Formula  Symmetry  System  Theory  Result
Ba₂AuSb  #123  substitutional strontium impurity at the barium site, doped with 12.5% strontium  AM05  density of states within about 0.4 eV of the Fermi level 0.361 states/eV per atom
BiSbSe₃  #31  -  rVV10  volume 29.3 Å³/atom